Computed values

When H2O adsorbed on a full inhibitor layer of butylphosphonic acid (bound by BuPO3H2 + OH* → PC4H10O3* + H2O; 0.7 per nm²) on SiOCH model surface of methylated a-SiO2 (2.8 Si-CH3/nm², 1.4 OH/nm²) (1.45 nm² cell, gas at 10 Pa) is calculated with transition-state theory on optB88-vdW//r2SCAN+rVV10 (remark: r2SCAN+rVV10 missed its lab check on layers' densities and losses; one patch of a glass that a learned potential made; the slab may have a lower form), the common logarithm of the fraction of sites occupied by the intact molecule at equilibrium at 250 °C, disregarding reactions is -7.2.